Simulation summary

Q: What does PBEsol give for monoclinic Ca<sub>2</sub>LaYGa<sub>4</sub>Si<sub>4</sub> (space group C2/m)?
A: The near-Fermi-level density of states (DOS, window half-width ≈ 0.4 eV) is 0.362 states/eV per atom.

Task: estimate the DD-RSH-CAM result for F<sub>O</sub> in tetragonal Al<sub>2</sub>CO (space group I-42d) (1 of 8 replaced) (remark: doubtful).
Answer: M<sub>tot</sub> per cell 0.000 Bohr magnetons and largest single-site spin moment (m<sub>max</sub>) 0.000 Bohr magnetons